We ran rev-vdW-DF2 on breakdown of AlH(CH₃)₂Cl already adsorbed on Al/Ir-terminated IrAl(110) into AlH(CH₃)Cl* and CH₃* (remark: this method missed its lab check; a bond is so stretched that an adsorbate may be little more than its pieces; the barrier may be far too high, as the path may not begin at the reactant's lowest pose; no saddle, as the path falls straight to the products) and found that its barrier along the proposed path, relative to the adsorbed reactant is 0.20 eV.
We ran optB88-vdW//rev-vdW-DF2 on the reaction MoCp2Cl2* → Mo(cyclo[CCHCHCHCH])CpCl2* + H* on Mo(110) (remark: the same calculation in rev-vdW-DF2 missed its lab check; it probably has a faster way to split; no saddle, as the path falls straight to the products; further bonds break past the saddle) and found that its barrier along the proposed path, relative to the adsorbed reactant is 0.01 eV and its barrier along the proposed path, relative to the gas-phase reactant is -3.08 eV.
We ran optB88-vdW//rev-vdW-DF2 on MoOBr₃* → MoOBr₂* + Br* on the Si-terminated (101̄1) surface of hexagonal MoSi₂ (remark: the same calculation in rev-vdW-DF2 missed its lab check; the surface itself rearranges; no saddle, as the path falls straight to the products; the top lies below the separated reactants or products) and found that its barrier along the proposed path, relative to the adsorbed reactant is -0.06 eV.
When the surface reaction SiH₂* → SiH* + H* on the Si-terminated IrSi(011) surface (axes b < a < c) is calculated with RPBE//rev-vdW-DF2 (remark: no saddle, as the path falls straight to the products), the barrier along the proposed path, relative to the adsorbed reactant is 0.44 eV.
We ran rev-vdW-DF2 on breakdown of Al(CH₃)F₂ already adsorbed on tungsten (110) into AlF₂* and CH₃* (remark: this method missed its lab check; no saddle, as the path falls straight to the products; the top lies below the separated reactants or products) and found that its barrier along the proposed path, relative to the adsorbed reactant is -0.05 eV and its barrier along the proposed path, relative to the gas-phase reactant is -1.91 eV.
When the reaction W(C6H6)2* → W(cyclo[CCHCHCHCHCH])(C6H6)* + H* on Si-terminated tetragonal WSi2(112) is calculated with optB88-vdW//rev-vdW-DF2 (remark: the same calculation in rev-vdW-DF2 missed its lab check; the barrier may be too low, as DFT didn't follow the whole path; the barrier may be far too high, as the path may not begin at the reactant's lowest pose; no saddle, as the path falls straight to the products), the barrier along the proposed path, relative to the adsorbed reactant is 0.47 eV and the barrier along the proposed path, relative to the gas-phase reactant is -0.90 eV.
When the surface reaction Al(N(CH₃)₂)F₂(ads) → Al(N(CH₃)₂)F(ads) + F(ads) on CoAl(110) with Al/Co termination is calculated with RPBE//rev-vdW-DF2 (remark: no saddle was found on the path), the barrier along the proposed path, relative to the adsorbed reactant is 0.74 eV and the barrier along the proposed path, relative to the gas-phase reactant is -0.37 eV.
When Al(CH₃CH(CH₂)CH₃)3Cl* → Al(CH₃CH(CH₂)CH₃)2Cl* + CH₃CH(CH₂)CH₃* on the Al-terminated Al₃Ti(110) surface is calculated with r²SCAN+rVV10//rev-vdW-DF2 (remark: the same calculation in rev-vdW-DF2 missed its lab check; no saddle, as the path falls straight to the products), the barrier along the proposed path, relative to the adsorbed reactant is 0.41 eV.
We ran optB88-vdW//rev-vdW-DF2 on *SiClI → *SiI + *Cl on the Ni/Si-terminated NiSi(111) facet (remark: the same calculation in rev-vdW-DF2 missed its lab check; the surface itself rearranges; a bond is so stretched that an adsorbate may be little more than its pieces; no saddle, as the path falls straight to the products; further bonds break past the saddle) and found that its barrier along the proposed path, relative to the adsorbed reactant is 0.19 eV.
We ran optB88-vdW//rev-vdW-DF2 on breakdown of Rh(CH₂CHCH₂)(CO) already adsorbed on rhodium (211) into Rh(CO)* and CH₂CHCH₂* (remark: the same calculation in rev-vdW-DF2 missed its lab check; no saddle, and the path may rise further) and found that its barrier along the proposed path, relative to the adsorbed reactant is 0.00 eV.
When the reaction Ti(Cp)* → Ti* + (Cp)* on Si-terminated C49-TiSi2(021) (axes a < c < b) is calculated with optB88-vdW//rev-vdW-DF2 (remark: the same calculation in rev-vdW-DF2 missed its lab check; no saddle, and the path may rise further), the barrier along the proposed path, relative to the adsorbed reactant is 2.34 eV.
We ran optB88-vdW//rev-vdW-DF2 on the reaction NbCp(CO)* → Nb(Cp)* + CO* on Si-terminated NbSi2(10-12) (remark: the same calculation in rev-vdW-DF2 missed its lab check; the surface itself rearranges; no saddle, as the path falls straight to the products) and found that its barrier along the proposed path, relative to the adsorbed reactant is 0.36 eV.